When GaN (P63mc) (wurtzite structure, in tension along [2-1-10], other stresses relaxed) is calculated with r2SCAN, the volume change at 27.5% tensile strain is 6.4 %. We ran r2SCAN on C (Fd-3m) (under uniaxial compression along [100], all other stress components relaxed) and found that its volumetric strain (expansion positive) under 0.8% compressive strain is -0.6 %, its volumetric strain (expansion positive) under 2% compressive strain is -1.6 %, its volumetric strain (expansion positive) under 4% compressive strain is -3.0 %, its volumetric strain (expansion positive) under 6% compressive strain is -4.5 %, its volumetric strain (expansion positive) under 8% compressive strain is -5.8 % and its volumetric strain (expansion positive) under 10% compressive strain is -7.0 %. When NiAl (Pm-3m) (under a constant hydrostatic pressure of 4 GPa, in tension along [111], other stresses relaxed, stress and strain counted from the hydrostatic state) is calculated with r2SCAN (remark: past the first instability in r2SCAN), the volume change at 15% tensile strain is 8.2 %, the volume change at 17.5% tensile strain is 9.3 %, the volume change at 20% tensile strain is 10.6 %, the volume change at 22.5% tensile strain is 11.7 %, the volume change at 25% tensile strain is 12.9 % and the volume change at 27.5% tensile strain is 14.0 %. We ran r2SCAN on W (Im-3m) ((111) biaxial tension, equal in-plane strains, zero out-of-plane normal stress) and found that its ΔV/V0 at 0.8% biaxial strain is 1.0 %, its ΔV/V0 at 2% biaxial strain is 2.5 %, its ΔV/V0 at 4% biaxial strain is 5.2 %, its ΔV/V0 at 6% biaxial strain is 8.2 %, its ΔV/V0 at 8% biaxial strain is 11.4 % and its ΔV/V0 at 10% biaxial strain is 14.7 %. We ran r2SCAN on CoSi2 (Fm-3m) (fluorite-type structure, under a constant hydrostatic pressure of 4 GPa, in tension along [100], other stresses relaxed, stress and strain counted from the hydrostatic state) (remark: run without spin, though a magnetic state lies lower at the highest stress; past the first instability in r2SCAN) and found that its volume change at 60% tensile strain is 28.0 %, its volume change at 62.5% tensile strain is 29.6 %, its volume change at 65% tensile strain is 31.2 % and its volume change at 67.5% tensile strain is 32.9 %. We ran r2SCAN on Mo (Im-3m) (under (112)[-1-11] shear, all other stress components relaxed) and found that its relative volume change at 1.4% shear strain is 0.0 %, its relative volume change at 3.5% shear strain is 0.1 %, its relative volume change at 7% shear strain is 0.2 %, its relative volume change at 10.5% shear strain is 0.4 %, its relative volume change at 14% shear strain is 0.8 % and its relative volume change at 17.5% shear strain is 1.1 %. We ran r2SCAN on TiSi2 (Fddd) (C54-type structure, setting with b < a < c, sheared along [0-11] on the (011) plane, remaining stresses relaxed to zero) and found that its relative volume change at 1.4% shear strain is -0.1 %, its relative volume change at 3.5% shear strain is -0.2 %, its relative volume change at 7% shear strain is -0.2 %, its relative volume change at 10.5% shear strain is 0.0 %, its relative volume change at 14% shear strain is 0.2 % and its relative volume change at 17.5% shear strain is 0.6 %. When WSi2 (I4/mmm) (C11b structure, in tension along [100], other stresses relaxed) is calculated with r2SCAN (remark: past the first instability in r2SCAN), the volume change at 15% tensile strain is 9.2 %, the volume change at 15.7% tensile strain is 9.5 %, the volume change at 16.2% tensile strain is 9.6 %, the volume change at 16.9% tensile strain is 9.7 % and the volume change at 17.5% tensile strain is 9.5 %. When TiN (Fm-3m) (in biaxial tension in (110), equal strains in the plane, free along its normal) is calculated with r2SCAN (remark: run without spin, though a magnetic state lies lower at the highest stress), the ΔV/V0 at 0.8% biaxial strain is 1.1 %, the ΔV/V0 at 2% biaxial strain is 2.9 %, the ΔV/V0 at 4% biaxial strain is 5.9 %, the ΔV/V0 at 6% biaxial strain is 8.9 % and the ΔV/V0 at 8% biaxial strain is 12.2 %. We ran r2SCAN on CdTe (F-43m) (under (111)[11-2] shear, all other stress components relaxed) and found that its relative volume change at 56% shear strain is -11.9 %. When InAs (F-43m) (under uniaxial tension along [110], all other stress components relaxed) is calculated with r2SCAN, the volume change at 15% tensile strain is 4.7 %, the volume change at 17.5% tensile strain is 4.9 %, the volume change at 20% tensile strain is 4.9 %, the volume change at 22.5% tensile strain is 4.4 %, the volume change at 25% tensile strain is 3.0 % and the volume change at 27.5% tensile strain is -0.3 %. We ran r2SCAN on Al (Fm-3m) ([100] tensile test at a constant confining pressure of 4 GPa, other stresses relaxed, stress and strain measured from the hydrostatically compressed state) and found that its volume change at 15% tensile strain is 7.9 % and its volume change at 17.5% tensile strain is 9.5 %. When BN (F-43m) (in tension along [111], other stresses relaxed) is calculated with r2SCAN, the volume change at 10% tensile strain is 8.5 %, the volume change at 10.6% tensile strain is 9.1 %, the volume change at 11.2% tensile strain is 9.5 % and the volume change at 12.5% tensile strain is 10.3 %. When SiO2 (P3121) (alpha-quartz form, pure shear stress on (11-20) along [0001], cell otherwise relaxed) is calculated with r2SCAN (remark: the indices depend on the axes' setting, which may be turned 180° about c from the usual one), the relative volume change at 1.4% shear strain is 0.0 %, the relative volume change at 3.5% shear strain is 0.1 %, the relative volume change at 7% shear strain is 0.5 %, the relative volume change at 8.8% shear strain is 0.9 %, the relative volume change at 9.6% shear strain is 1.4 % and the relative volume change at 10.1% shear strain is 1.8 %. When RuAl (Pm-3m) (under uniaxial tension along [211], all other stress components relaxed) is calculated with r2SCAN (remark: run without spin, though a magnetic state lies lower at the highest stress), the volume change at 1% tensile strain is 0.5 %, the volume change at 2.5% tensile strain is 1.2 %, the volume change at 5% tensile strain is 2.4 %, the volume change at 7.5% tensile strain is 3.6 %, the volume change at 10% tensile strain is 4.8 % and the volume change at 12.5% tensile strain is 5.9 %. We ran r2SCAN on TaN (P-6m2) (WC-type phase, hydrostatically compressed to 8 GPa, then sheared along [1-100] on (0001), other stresses kept at their preload values, stress and strain measured from the preloaded state) and found that its relative volume change at 17.5% shear strain is 2.3 %, its relative volume change at 19.2% shear strain is 2.8 % and its relative volume change at 21% shear strain is 3.3 %.